Crystal; Symmetry; Case; Method; Distance from B to its nearest atom (in the bulk, charge -1) [Å]; Löwdin charge of B (in the bulk, charge -1) [e]
SiC; P63mc; B_Si at an a-type edge threading dislocation, 4H polytype, Burgers vector 1/3⟨11-20⟩, line along [0001], glide plane (1-100), lowest core structure found, one defect per 10.1 Å of line; r2SCAN; 1.76; 0.10